DFT results

At the a search for surface states (r2SCAN+U+rVV10) level, pseudobrookite TiFe2O5 (face: (0 1 1)) shows a computed part of the energy gap Eg taken up by surface states of 0.17 eV, a computed extent of occupied surface states into the band gap of 0.14 eV and a computed extension of empty surface states into the gap from the conduction band edge of 0.03 eV. According to a search for surface states (r2SCAN), orthorhombic AlGaN2 (Pna21, #33) (face: (0 1 0)) has a computed part of the energy gap Eg taken up by surface states of 0.47 eV, a computed extent of occupied surface states into the band gap of 0.09 eV and a computed extension of empty surface states into the gap from the conduction band edge of 0.38 eV. According to a search for surface states (r2SCAN), orthorhombic CdCa2P2 (Cmc21, #36) (face: (1 3 0), atoms: as cut) has a computed part of the energy gap Eg taken up by surface states of 0.56 eV, a computed extent of occupied surface states into the band gap of 0.00 eV and a computed extension of empty surface states into the gap from the conduction band edge of 0.56 eV. According to a search for surface states (r2SCAN+rVV10), cubic Al2CdSe4 (Fd-3m, #227) (face: (1 0 0)) has a computed part of the energy gap Eg taken up by surface states of 1.33 eV, a computed extent of occupied surface states into the band gap of 0.46 eV and a computed extension of empty surface states into the gap from the conduction band edge of 0.88 eV. According to a search for surface states (r2SCAN), monoclinic ZnCu2SiTe2Se2 (C2, #5) (face: (1 0 1)) has a computed part of the energy gap Eg taken up by surface states of 0.40 eV, a computed extent of occupied surface states into the band gap of 0.00 eV and a computed extension of empty surface states into the gap from the conduction band edge of 0.40 eV. At the a search for surface states (r2SCAN+rVV10) level, orthorhombic AlCdAgTe3 (C2221, #20) (face: (0 1 1)) shows a computed part of the energy gap Eg taken up by surface states of 0.00 eV, a computed extent of occupied surface states into the band gap of 0.00 eV and a computed extension of empty surface states into the gap from the conduction band edge of 0.00 eV. According to a search for surface states (r2SCAN), orthorhombic AlLuO3 (face: (1 2 1)) has a computed part of the energy gap Eg taken up by surface states of 2.44 eV, a computed extent of occupied surface states into the band gap of 0.79 eV and a computed extension of empty surface states into the gap from the conduction band edge of 1.65 eV. At the a search for surface states (r2SCAN+rVV10) level, cubic SnCa3Se4 (Pm-3m, #221) shows a computed part of the energy gap Eg taken up by surface states of 0.00 eV, a computed extent of occupied surface states into the band gap of 0.00 eV and a computed extension of empty surface states into the gap from the conduction band edge of 0.00 eV.